Calculated properties

## CrMo5Si2 [P-4m2]
PBE results
average DOS within approximately ±0.4 eV of the Fermi level: 0.559 states/eV per atom
alloy formation enthalpy from the Pm3̄n parent compounds Cr₃Si and Mo₃Si: 30.51 meV atom⁻¹

## SnC3Si8 [Cm]
PET-OMAD-S (machine-learned potential) results
K0: 124 GPa

## HfO₂ (hafnium dioxide) [P4₂/nmc], (100) face, 7.2 Å film
r2SCAN results
CBM depth below vacuum: 1.79 eV
experimental value: HfO2 (phase not stated): electron affinity = 2.7 eV

## HInO₂ [Pmn2₁], (100) face, 6.6 Å film
AM05 results
remark: doubtful: it includes the strain energy of another functional's geometry
surface energy σ: 1.16 J/m²

## fluorite-type CoSi2 [Fm-3m], (111) surface, 15.3 Å film
PBEsol results
average nearest-neighbor distance: 2.288 Å
slab thickness between the outermost nuclei: 13.63 Å
separation of the closest pair of atoms: 2.268 Å

## aktashite (Hg₃Cu₆As₄S₁₂), neutral V(As) defect (site 2 of 2), 25-atom cell, from the pure elements
PBEsol+D3(BJ) results
remark: doubtful: it includes the strain energy of another functional's geometry
formation enthalpy: 1.99 eV

## intermetallic TaTiCo₆Al₄ [Pmm2]
optB86b-vdW results
theoretical Eg: 0.00 eV

## Mg₂AsCl [R3m], (112̄0) face, 4.4 Å film
LAK results
remark: doubtful: it includes the strain energy of another functional's geometry
surface energy σ: 0.35 J/m²

## EuS [Fm-3m]
PBEsol results
remark: doubtful
average DOS within approximately ±0.4 eV of the Fermi level: 0.936 states/eV per atom
spin polarization near EF: 80.74 %

## intermetallic MoW₂Re [Ama2]
PBEsol results
average DOS within approximately ±0.4 eV of the Fermi level: 0.726 states/eV per atom
alloy formation enthalpy from the Pm3̄n parent compounds W₃Re and Mo₃Re: -4.981 meV atom⁻¹

## intermetallic NiCu₆ [C2/m], (001) face, 7.6 Å film
r2SCAN results
work function Φ: 4.52 eV

## YAlSi (yttrium aluminum silicide) [Cmcm], (110) face, 14.8 Å film
PBEsol results
work function Φ: 4.05 eV